Computed values

formula & space group & functional & remark & result \\
\hline
Sb₄As₃I₃ & Cm, monoclinic & PBE+D3(BJ) & - & min. I–1NN distance 3.048 Å; maximum first-shell bond length around iodine 3.638 Å \\
Ge₃S₅Se & P3m1, trigonal & optB88-vdW & doubtful: it includes the strain energy of another functional's geometry & E_f -0.27 eV/atom \\